Co2ScO2(BO3) (space group Pbam) by DFT (r2SCAN) => theoretical energy band gap 1.14 eV
Ca4Bi2Al8Te13 (space group I-4, no. 82) by hybrid DFT (HSE06) => theoretical energy band gap 2.04 eV
Sr8O7 (space group Fm-3m, no. 225) by DFT (r2SCAN) => theoretical energy band gap 0.52 eV
NdTaO4 (space group C2/c) by hybrid DFT (HSE06) (remark: 4f levels left out) => theoretical energy band gap 5.68 eV
KNa11Rh6F36 (space group R3, no. 146) by hybrid DFT (HSE06) => theoretical energy band gap 2.32 eV
BeCN2 (space group I-42d, no. 122) by DFT (r2SCAN) => theoretical energy band gap 4.89 eV
dinickel phosphide (space group Fm-3m, no. 225) by DFT (r2SCAN) => theoretical energy band gap 0.00 eV [experimental value: Ni2P (P-62m): band gap 0 eV (metallic, no gap)]
Al2Ge5O13 (space group P-1, no. 2) by hybrid DFT (HSE06) => theoretical energy band gap 4.32 eV
potassium dihydrogen vanadate (space group P212121, no. 19), start: r²SCAN by GW (G0W0 from r2SCAN) => theoretical energy band gap 6.75 eV
cubic calcium metatantalate by r2SCANh => theoretical energy band gap 3.82 eV [experimental value: CaTa2O6 (phase not stated): band gap 4.0 eV]
CsBOTe (space group R-3c, no. 167) by hybrid DFT (HSE06) => theoretical energy band gap 3.62 eV
Ta2WAgP2S2 (space group P-6m2) by DFT (PBEsol) => theoretical energy band gap 0.00 eV
Ge3SiTe4 (space group Pmn21, no. 31) by r2SCAN+rVV10 => theoretical energy band gap 0.24 eV
lanthanum lutetium oxide (space group R3c, no. 161) by hybrid DFT (HSE06) => theoretical energy band gap 5.80 eV [experimental value: LaLuO3 (perovskite, Pnma): optical gap 5.6 eV]
RhPdBi6 (space group Pmmn, no. 59) by DFT (r2SCAN) => theoretical energy band gap 0.00 eV
BiIn2Te4 (space group I4/m, no. 87) by hybrid DFT (HSE06) => theoretical energy band gap 0.95 eV